Calculations on a neutral Si vacancy (site 2 of 3) in tetragonal lanthanum manganese iridium silicide (La2MnIr3Si4) (P-4m2) (supercell of 30 atoms) with DFT (r2SCAN) yield a density of states N(E) averaged over approximately EF ± 0.4 eV of 0.613 states/eV per atom, a spin polarization around the Fermi energy of 3.54 %, a net spin magnetisation per cell of 9.882 μB and a maximum site-projected spin moment of 3.605 μB. With DFT (r2SCAN), we obtain for monoclinic cobalt rhodium antimonide (CoRhSb4) (Pc) a density of states N(E) averaged over approximately EF ± 0.4 eV of 0.193 states/eV per atom and a mixing enthalpy with respect to P21/c RhSb2 and P21/c CoSb2 of 10.96 meV atom⁻¹. With DFT-PBEsol, we obtain for the neutral Nb self-interstitial in trigonal zinc niobium fluoride (ZnNbF6) (P312) (supercell of 24 atoms) a density of states N(E) averaged over approximately EF ± 0.4 eV of 0.616 states/eV per atom. Calculations on cubic Nb-Ru-Al compound NbRu2Al (Fm-3m) with vdW-DF3-opt1 yield a density of states N(E) averaged over approximately EF ± 0.4 eV of 0.124 states/eV per atom. With DFT (r2SCAN), we obtain for tetragonal NpOSe (P4/nmm) (remark: doubtful) a density of states N(E) averaged over approximately EF ± 0.4 eV of 0.777 states/eV per atom and a spin polarization around the Fermi energy of 96.31 %. Calculations on cubic lanthanum gold antimonide (LaAu4Sb) (F-43m) with DFT (r2SCAN) (remark: doubtful) yield a density of states N(E) averaged over approximately EF ± 0.4 eV of 0.312 states/eV per atom. With DFT (r2SCAN), we obtain for a Ni substitutional on Co (11-fold site) in hexagonal manganese cobalt germanide (MnCo5Ge3) (P6_3/mcm) (on 1 of 20 sublattice sites) (remark: not the ground state; doubtful: the cells may differ in a second way, such as a distortion that only some of them made, so their differences needn't come from the stated change) a density of states N(E) averaged over approximately EF ± 0.4 eV of 0.641 states/eV per atom, a spin polarization around the Fermi energy of -36.40 % and a net spin magnetisation per cell of 34.31 μB. With r²SCAN+SOC, we obtain for orthorhombic Nb-Pd-In compound Nb12Pd3In (Pmmm) a density of states N(E) averaged over approximately EF ± 0.4 eV of 1.032 states/eV per atom. Calculations on Au2SnSb2 (R-3m) with SOGGA11 yield a density of states N(E) averaged over approximately EF ± 0.4 eV of 0.479 states/eV per atom. With r²SCAN+SOC, we obtain for a neutral Zn vacancy (site 3 of 3) in tetragonal barium zinc gallium silicide (Ba2Zn4Ga3Si) (P-4m2) (supercell of 30 atoms) a density of states N(E) averaged over approximately EF ± 0.4 eV of 0.441 states/eV per atom. Calculations on a neutral Te vacancy (site 3 of 3) in Mo2Re2S5Te3 (Pm) (48-atom cell) with HISS yield a density of states N(E) averaged over approximately EF ± 0.4 eV of 0.187 states/eV per atom. With DFT-PBEsol, we obtain for a Zr substitutional on Ti (site 3 of 3) in rhombohedral hafnium niobium titanium carbide (HfNbTi3C5) (R3m) (on 1 of 12 sublattice sites) a density of states N(E) averaged over approximately EF ± 0.4 eV of 0.230 states/eV per atom. Calculations on tetragonal Au-In compound Au6In (P4/mmm) with r²SCAN+SOC (remark: doubtful: the k-mesh, or the interpolation on it, may be too coarse) yield a density of states N(E) averaged over approximately EF ± 0.4 eV of 0.319 states/eV per atom. With DFT (LDA), we obtain for rhombohedral Zn-Ga compound Zn3Ga5 (R-3m) a density of states N(E) averaged over approximately EF ± 0.4 eV of 0.376 states/eV per atom. Calculations on a Na substitutional on Sn in ζ′-Au5Sn (on 1 of 4 sublattice sites) with hybrid DFT (HSE06) (remark: doubtful) yield a density of states N(E) averaged over approximately EF ± 0.4 eV of 0.280 states/eV per atom. With DFT-PBEsol, we obtain for orthorhombic Ba-Co-Ga compound BaCo2Ga3 (Cmcm) a density of states N(E) averaged over approximately EF ± 0.4 eV of 0.768 states/eV per atom. With v2-sregTM, we obtain for a neutral Zn-on-Pt antisite (site 3 of 3) in Pt5PdZn2 (Pbam) (32-atom cell) a density of states N(E) averaged over approximately EF ± 0.4 eV of 0.746 states/eV per atom. Calculations on LaRhAgGa2 (Cmme) with r²SCAN+SOC yield a density of states N(E) averaged over approximately EF ± 0.4 eV of 0.505 states/eV per atom. Calculations on a C substitutional on P in hexagonal Ga2AlN2P (P6_3mc) (on 1 of 6 sublattice sites) with HISS yield a density of states N(E) averaged over approximately EF ± 0.4 eV of 0.049 states/eV per atom. Calculations on monoclinic yttrium aluminum indium telluride (YAl2In3Te6) (C2/m) with DFT (r2SCAN) yield a density of states N(E) averaged over approximately EF ± 0.4 eV of 0.201 states/eV per atom. Calculations on a neutral Ca vacancy (5-fold site) in tetragonal calcium germanide (Ca5Ge3) (I4/mcm) (supercell of 32 atoms) with optB88-vdW (remark: doubtful: the average over energy may be far from the value at the Fermi level itself, and can even change the other way) yield a density of states N(E) averaged over approximately EF ± 0.4 eV of 0.558 states/eV per atom. With DFT (r2SCAN), we obtain for a neutral Pd vacancy (site 4 of 5) in tetragonal Cr-Pd-Ag compound CrPd14Ag (P4/mmm) (supercell of 32 atoms) a density of states N(E) averaged over approximately EF ± 0.4 eV of 1.221 states/eV per atom, a spin polarization around the Fermi energy of 26.70 %, a net spin magnetisation per cell of 2.874 μB and a maximum site-projected spin moment of 3.375 μB. With TM, we obtain for a Pt substitutional on Co in Heusler Co2MnGa (on 1 of 16 sublattice sites) a density of states N(E) averaged over approximately EF ± 0.4 eV of 0.580 states/eV per atom, a spin polarization around the Fermi energy of 57.42 %, a net spin magnetisation per cell of 33.53 μB and a maximum site-projected spin moment of 2.748 μB. Calculations on rhombohedral nickel gallium boride (Ni3GaB) (R-3m) with EV93 yield a density of states N(E) averaged over approximately EF ± 0.4 eV of 0.553 states/eV per atom. Calculations on a Zr substitutional on Ti (site 2 of 2) in monoclinic Ti3C2N (C2/m) (on 1 of 15 sublattice sites) with hybrid DFT (HSE06) yield a density of states N(E) averaged over approximately EF ± 0.4 eV of 0.200 states/eV per atom. With optB88-vdW, we obtain for monoclinic La-Sc-Rh compound LaSc2Rh9 (C2/m) a density of states N(E) averaged over approximately EF ± 0.4 eV of 1.013 states/eV per atom. With DFT (r2SCAN), we obtain for Zn substituting for Ge in V5B2Ge (Fmmm) (1 in 4) a density of states N(E) averaged over approximately EF ± 0.4 eV of 0.512 states/eV per atom. With DFT (r2SCAN), we obtain for trigonal hafnium tungsten carbide (HfWC) (P31m) a density of states N(E) averaged over approximately EF ± 0.4 eV of 0.439 states/eV per atom. With DFT (r2SCAN), we obtain for a neutral Al vacancy (site 1 of 4) in tetragonal Ag-Al compound AgAl7 (P4/mmm) (supercell of 32 atoms) a density of states N(E) averaged over approximately EF ± 0.4 eV of 0.363 states/eV per atom. Calculations on a neutral C interstitial in Ti2AlSn (P4/mmm) (32-atom cell) with DFT-PBEsol yield a density of states N(E) averaged over approximately EF ± 0.4 eV of 0.741 states/eV per atom. With r²SCAN+SOC, we obtain for tetragonal Ba-Zn-Tl-Sn compound Ba2Zn3TlSn4 (P-4m2) (remark: doubtful) a density of states N(E) averaged over approximately EF ± 0.4 eV of 0.245 states/eV per atom. Calculations on the neutral In self-interstitial in monoclinic Sr-Pt-In compound SrPtIn4 (P2_1/m) (supercell of 24 atoms) with hybrid DFT (HSE06) yield a density of states N(E) averaged over approximately EF ± 0.4 eV of 0.248 states/eV per atom.